Computed values

We ran DFT (LDA) on tetragonal (P42/nmc) HfO2 with Al on 6.25% of the cation sites and compensating vacancies on 1.56% of the O sites (clamped to the polar phase's (111) plane at +2% biaxial strain, in its own lowest orientation, one quasi-random Hf30Al2O63 cell) (remark: not checked against measurements; the tetragonal cell is distorted, and is tetragonal only on average) and found that its smallest of the three pseudocubic lattice parameters is 5.022 Å, its intermediate-length cell edge in the pseudocubic setting is 5.031 Å and its maximum pseudocubic lattice parameter is 5.170 Å. When antipolar orthorhombic (Pbca) ZrO2 with Sc on 6.25% of the cation sites and compensating vacancies on 1.56% of the O sites (clamped to the polar phase's (111) plane at 0% biaxial strain, in its own lowest orientation, one quasi-random Zr30Sc2O63 cell) is calculated with r2SCAN+rVV10 (remark: not checked against measurements), the smallest of the three pseudocubic lattice parameters is 5.036 Å, the intermediate-length cell edge in the pseudocubic setting is 5.104 Å and the maximum pseudocubic lattice parameter is 5.251 Å. We ran DFT (LDA) on Pca2₁ ZrO2 with 3.12% Mg on cation sites, compensated by vacancies on 1.56% of O sites (coherent with the (111) plane of the polar phase at 0% biaxial strain, in its own most stable orientation, one SQS supercell (Zr31MgO63)) (remark: not checked against measurements) and found that its smallest of the three pseudocubic lattice parameters is 5.020 Å, its intermediate-length cell edge in the pseudocubic setting is 5.038 Å and its maximum pseudocubic lattice parameter is 5.205 Å. We ran DFT-PBEsol on t-Hf0.5Zr0.5O2:Mg (P42/nmc) with 6.25% Mg on the cation sublattice and 3.12% charge-compensating V_O on the O sublattice (coherent with the (111) plane of the polar phase at 0% biaxial strain, in its own most stable orientation, one SQS supercell (Hf15Zr15Mg2O62)) (remark: not checked against measurements; the tetragonal cell is distorted, and is tetragonal only on average) and found that its smallest of the three pseudocubic lattice parameters is 5.056 Å, its intermediate-length cell edge in the pseudocubic setting is 5.080 Å and its maximum pseudocubic lattice parameter is 5.129 Å. When m-ZrO2 (P21/c) with 12.5 cat.% Ce clustered on adjacent cation sites (unstrained Zr28Ce4O64 supercell) is calculated with DFT-PBEsol, the smallest of the three pseudocubic lattice parameters is 5.189 Å, the intermediate-length cell edge in the pseudocubic setting is 5.243 Å and the maximum pseudocubic lattice parameter is 5.350 Å. We ran DFT-PBEsol on monoclinic (P21/c) HfO2 with In on 6.25% of the cation sites and compensating vacancies on 1.56% of the O sites (clamped to the polar phase's (001) plane at -2% biaxial strain, in its own lowest orientation, one quasi-random Hf30In2O63 cell) (remark: not checked against measurements) and found that its smallest of the three pseudocubic lattice parameters is 4.927 Å, its intermediate-length cell edge in the pseudocubic setting is 5.126 Å and its maximum pseudocubic lattice parameter is 5.359 Å. We ran DFT (LDA) on antipolar orthorhombic (Pbca) Hf0.5Zr0.5O2 with Sc on 6.25% of the cation sites and compensating vacancies on 1.56% of the O sites (clamped to the polar phase's (111) plane at +2% biaxial strain, in its own lowest orientation, one quasi-random Hf15Zr15Sc2O63 cell) (remark: not checked against measurements) and found that its smallest of the three pseudocubic lattice parameters is 5.016 Å, its intermediate-length cell edge in the pseudocubic setting is 5.071 Å and its maximum pseudocubic lattice parameter is 5.220 Å. We ran DFT-PBEsol on monoclinic (P21/c) Hf0.75Zr0.25O2 with La on 12.5% of the cation sites and compensating vacancies on 3.12% of the O sites (stress-free, one quasi-random Hf21Zr7La4O62 cell) (remark: not checked against measurements) and found that its smallest of the three pseudocubic lattice parameters is 5.187 Å, its intermediate-length cell edge in the pseudocubic setting is 5.233 Å and its maximum pseudocubic lattice parameter is 5.333 Å. When Nd:ZrO2 in the antipolar Pbca phase, 18.8 cation% Nd, with compensating V_O on 4.69% of O sites (stress-free, Zr26Nd6O61 SQS supercell, one configuration) is calculated with DFT-PBEsol (remark: not checked against measurements), the smallest of the three pseudocubic lattice parameters is 5.149 Å, the intermediate-length cell edge in the pseudocubic setting is 5.169 Å and the maximum pseudocubic lattice parameter is 5.259 Å. When t-Hf0.5Zr0.5O2:Al (P42/nmc) with 12.5% Al on the cation sublattice and 3.12% charge-compensating V_O on the O sublattice (coherent with the (001) plane of the polar phase at +2% biaxial strain, in its own most stable orientation, one SQS supercell (Hf14Zr14Al4O62)) is calculated with r2SCAN+rVV10 (remark: not checked against measurements; the tetragonal cell is distorted, and is tetragonal only on average), the smallest of the three pseudocubic lattice parameters is 4.996 Å, the intermediate-length cell edge in the pseudocubic setting is 5.096 Å and the maximum pseudocubic lattice parameter is 5.333 Å. When tetragonal ZrO2 (P42/nmc) whose cation sites are 6.25% Al and 3.12% Ce and whose O sites are 1.56% vacant for charge compensation (stress-free, Zr29Al2CeO63 SQS supercell, one configuration) is calculated with DFT-r2SCAN (remark: not checked against measurements), the smallest of the three pseudocubic lattice parameters is 5.091 Å, the intermediate-length cell edge in the pseudocubic setting is 5.112 Å and the maximum pseudocubic lattice parameter is 5.238 Å. We ran r2SCAN+rVV10 on lanthanum-doped HfO2, monoclinic P21/c polymorph, 18.8% cation-site substitution, 4.69% of O sites vacant as compensation (stress-free, Hf26La6O61 SQS supercell, one configuration) (remark: not checked against measurements) and found that its smallest of the three pseudocubic lattice parameters is 5.203 Å, its intermediate-length cell edge in the pseudocubic setting is 5.265 Å and its maximum pseudocubic lattice parameter is 5.341 Å. We ran DFT-PBEsol on aluminum-doped Hf0.5Zr0.5O2, monoclinic P21/c polymorph, 6.25% cation-site substitution, 1.56% of O sites vacant as compensation (coherent with the (111) plane of the polar phase at -1% biaxial strain, in its own most stable orientation, one SQS supercell (Hf15Zr15Al2O63)) (remark: not checked against measurements; the monoclinic phase is strongly distorted) and found that its smallest of the three pseudocubic lattice parameters is 5.045 Å, its intermediate-length cell edge in the pseudocubic setting is 5.125 Å and its maximum pseudocubic lattice parameter is 5.332 Å. We ran DFT-PBEsol on Fe:ZrO2 in the antipolar Pbca phase, 18.8 cation% Fe, with compensating V_O on 4.69% of O sites (stress-free, Zr26Fe6O61 SQS supercell, one configuration) (remark: not checked against measurements) and found that its smallest of the three pseudocubic lattice parameters is 5.004 Å, its intermediate-length cell edge in the pseudocubic setting is 5.058 Å and its maximum pseudocubic lattice parameter is 5.207 Å. When Mg:Hf0.5Zr0.5O2 in the antipolar Pbca phase, 3.12 cation% Mg, with compensating V_O on 1.56% of O sites (coherent with the (001) plane of the polar phase at +2% biaxial strain, in its own most stable orientation, one SQS supercell (Zr16Hf15MgO63)) is calculated with DFT-r2SCAN (remark: not checked against measurements), the smallest of the three pseudocubic lattice parameters is 4.954 Å, the intermediate-length cell edge in the pseudocubic setting is 5.150 Å and the maximum pseudocubic lattice parameter is 5.363 Å. We ran r2SCAN+rVV10 on tetragonal ZrO2 (P42/nmc) whose cation sites are 3.12% Ga and 3.12% Sc and whose O sites are 1.56% vacant for charge compensation (stress-free, Zr30GaScO63 SQS supercell, one configuration) (remark: not checked against measurements) and found that its smallest of the three pseudocubic lattice parameters is 5.076 Å, its intermediate-length cell edge in the pseudocubic setting is 5.076 Å and its maximum pseudocubic lattice parameter is 5.176 Å. When tetragonal (P42/nmc) Hf0.5Zr0.5O2 with La on 6.25% of the cation sites and compensating vacancies on 1.56% of the O sites (clamped to the polar phase's (001) plane at -1% biaxial strain, in its own lowest orientation, one quasi-random Hf15Zr15La2O63 cell) is calculated with DFT (LDA) (remark: not checked against measurements), the smallest of the three pseudocubic lattice parameters is 4.972 Å, the intermediate-length cell edge in the pseudocubic setting is 5.077 Å and the maximum pseudocubic lattice parameter is 5.173 Å. We ran r2SCAN+rVV10 on cerium-doped ZrO2, monoclinic P21/c polymorph, 6.25% cation-site doping (stress-free, Zr30Ce2O64 SQS supercell, one configuration) and found that its smallest of the three pseudocubic lattice parameters is 5.156 Å, its intermediate-length cell edge in the pseudocubic setting is 5.253 Å and its maximum pseudocubic lattice parameter is 5.312 Å. When tetragonal (P42/nmc) HfO2 with Ba on 3.12% of the cation sites and compensating vacancies on 1.56% of the O sites (clamped to the polar phase's (001) plane at -2% biaxial strain, in its own lowest orientation, one quasi-random Hf31BaO63 cell) is calculated with DFT (LDA) (remark: not checked against measurements; the tetragonal cell is distorted, and is tetragonal only on average), the smallest of the three pseudocubic lattice parameters is 4.879 Å, the intermediate-length cell edge in the pseudocubic setting is 5.098 Å and the maximum pseudocubic lattice parameter is 5.118 Å. We ran DFT (LDA) on barium-doped Hf0.5Zr0.5O2, monoclinic P21/c polymorph, 3.12% cation-site substitution, 1.56% of O sites vacant as compensation (coherent with the (111) plane of the polar phase at +3% biaxial strain, in its own most stable orientation, one SQS supercell (Zr16Hf15BaO63)) (remark: not checked against measurements) and found that its smallest of the three pseudocubic lattice parameters is 4.941 Å, its intermediate-length cell edge in the pseudocubic setting is 5.109 Å and its maximum pseudocubic lattice parameter is 5.311 Å. When tetragonal Hf0.5Zr0.5O2 (P42/nmc) whose cation sites are 6.25% Gd and 6.25% Ga and whose O sites are 3.12% vacant for charge compensation (stress-free, Hf14Zr14Gd2Ga2O62 SQS supercell, one configuration) is calculated with DFT (LDA) (remark: not checked against measurements), the smallest of the three pseudocubic lattice parameters is 5.030 Å, the intermediate-length cell edge in the pseudocubic setting is 5.063 Å and the maximum pseudocubic lattice parameter is 5.066 Å. When Ge-doped tetragonal ZrO2 (P42/nmc) with 9.38% of the cation sites substituted (stress-free, Zr29Ge3O64 SQS supercell, one configuration) is calculated with DFT-HSE06 (remark: not checked against measurements), the smallest of the three pseudocubic lattice parameters is 5.052 Å, the intermediate-length cell edge in the pseudocubic setting is 5.058 Å and the maximum pseudocubic lattice parameter is 5.230 Å. We ran DFT (LDA) on antipolar orthorhombic (Pbca) HfO2 with Y on 6.25% of the cation sites, compensating vacancies on 1.56% of the O sites and uncompensated vacancies on 3.12% of the O sites (stress-free, one quasi-random Hf30Y2O61 cell) (remark: not checked against measurements) and found that its smallest of the three pseudocubic lattice parameters is 4.979 Å, its intermediate-length cell edge in the pseudocubic setting is 4.997 Å and its maximum pseudocubic lattice parameter is 5.191 Å. When o-Hf0.5Zr0.5O2 (Pca2₁, polar) (coherent with the (111) plane of the polar phase at -1% biaxial strain, in its own most stable orientation, one SQS supercell (Hf16Zr16O64)) is calculated with DFT-r2SCAN (remark: not checked against measurements), the smallest of the three pseudocubic lattice parameters is 5.034 Å, the intermediate-length cell edge in the pseudocubic setting is 5.062 Å and the maximum pseudocubic lattice parameter is 5.240 Å. When the nonpolar orthorhombic Pbcn polymorph of HfO2 at cation fractions of 6.25% Lu and 6.25% Nb (stress-free, Hf28Lu2Nb2O64 SQS supercell, one configuration) is calculated with DFT (LDA) (remark: not checked against measurements), the smallest of the three pseudocubic lattice parameters is 4.887 Å, the intermediate-length cell edge in the pseudocubic setting is 5.148 Å and the maximum pseudocubic lattice parameter is 5.648 Å. We ran DFT (LDA) on t-ZrO2:In (P42/nmc) with 6.25% In on the cation sublattice and 1.56% charge-compensating V_O on the O sublattice (stress-free, Zr30In2O63 SQS supercell, one configuration) (remark: not checked against measurements) and found that its smallest of the three pseudocubic lattice parameters is 5.037 Å, its intermediate-length cell edge in the pseudocubic setting is 5.039 Å and its maximum pseudocubic lattice parameter is 5.110 Å. When monoclinic (P21/c) HfO2 with Gd on 6.25% of the cation sites and Nb on 6.25% of the cation sites (stress-free, one quasi-random Hf28Gd2Nb2O64 cell) is calculated with DFT (LDA) (remark: not checked against measurements), the smallest of the three pseudocubic lattice parameters is 5.062 Å, the intermediate-length cell edge in the pseudocubic setting is 5.159 Å and the maximum pseudocubic lattice parameter is 5.222 Å. When zinc-doped ZrO2, monoclinic P21/c polymorph, 6.25% cation-site substitution, 3.12% of O sites vacant as compensation (stress-free, Zr30Zn2O62 SQS supercell, one configuration) is calculated with r2SCAN+rVV10 (remark: not checked against measurements), the smallest of the three pseudocubic lattice parameters is 5.142 Å, the intermediate-length cell edge in the pseudocubic setting is 5.205 Å and the maximum pseudocubic lattice parameter is 5.300 Å. When tetragonal (P42/nmc) ZrO2 with Y on 12.5% of the cation sites and compensating vacancies on 3.12% of the O sites (clamped to the polar phase's (001) plane at +2% biaxial strain, in its own lowest orientation, one quasi-random Zr28Y4O62 cell) is calculated with r2SCAN+rVV10 (remark: not checked against measurements; the tetragonal cell is distorted, and is tetragonal only on average), the smallest of the three pseudocubic lattice parameters is 5.079 Å, the intermediate-length cell edge in the pseudocubic setting is 5.203 Å and the maximum pseudocubic lattice parameter is 5.388 Å. When t-Hf0.5Zr0.5O2:Al (P42/nmc) with 18.8% Al on the cation sublattice and 4.69% charge-compensating V_O on the O sublattice (stress-free, Hf13Zr13Al6O61 SQS supercell, one configuration) is calculated with r2SCAN+rVV10 (remark: not checked against measurements; the tetragonal cell is distorted, and is tetragonal only on average), the smallest of the three pseudocubic lattice parameters is 5.004 Å, the intermediate-length cell edge in the pseudocubic setting is 5.029 Å and the maximum pseudocubic lattice parameter is 5.143 Å. We ran DFT-PBEsol on germanium-doped ZrO2, monoclinic P21/c polymorph, 6.25% cation-site doping (coherent with the (001) plane of the polar phase at +3% biaxial strain, in its own most stable orientation, one SQS supercell (Zr30Ge2O64)) (remark: not checked against measurements) and found that its smallest of the three pseudocubic lattice parameters is 5.077 Å, its intermediate-length cell edge in the pseudocubic setting is 5.184 Å and its maximum pseudocubic lattice parameter is 5.437 Å. We ran r2SCAN+rVV10 on Ca/W-codoped Hf0.5Zr0.5O2 in the antipolar Pbca phase, 6.25 cation% Ca and 6.25 cation% W (stress-free, Hf14Zr14Ca2W2O64 SQS supercell, one configuration) (remark: not checked against measurements) and found that its smallest of the three pseudocubic lattice parameters is 5.020 Å, its intermediate-length cell edge in the pseudocubic setting is 5.077 Å and its maximum pseudocubic lattice parameter is 5.236 Å.